{"formula": "a-InGaZnO4 (cooling rate 270 K/ps)", "case": "O atom (bonded to 3 In and 1 Ga; 3.09 Å from the defect) at interstitial H (charge -1; as a hydroxyl; nearest metals In at 2.5 Å, In at 2.5 Å, In at 2.8 Å, Zn at 2.8 Å and In at 3.0 Å)", "xc": "DFT-r2SCAN", "remark": "not checked against measurements; a learned potential made the glass; metals trap two of the electrons, and in HSE06 such forms are almost never as stable as charge +1; without the cell's charged background, about 0.2 eV higher per unit of positive charge; with the core hole its sign may differ", "initial-state O 1s binding-energy shift (relative to its element's mean in the defect-free film) [eV]": 0.74, "initial-state O 1s binding-energy shift (relative to the same atom without the defect) [eV]": -0.25}
{"formula": "amorphous 1:1:2 indium-gallium-zinc oxide", "case": "O atom (bonded to 2 Ga and 1 Zn; 2.65 Å from the defect) at an O vacancy holding one H (charge -1; as H on metal; the missing O was bonded to 2 Ga and 1 Zn; nearest metals In at 1.8 Å, Zn at 2.1 Å, Ga at 2.7 Å, In at 3.0 Å and Ga at 3.1 Å)", "xc": "DFT-r2SCAN", "remark": "not checked against measurements; a learned potential made the glass; it may ionize in a larger cell; metals trap two of the electrons, and in HSE06 such forms are almost never as stable as charge +1; without the cell's charged background, about 0.2 eV higher per unit of positive charge; with the core hole its sign may differ", "initial-state O 1s binding-energy shift (relative to its element's mean in the defect-free film) [eV]": -0.10, "initial-state O 1s binding-energy shift (relative to the same atom without the defect) [eV]": 0.14}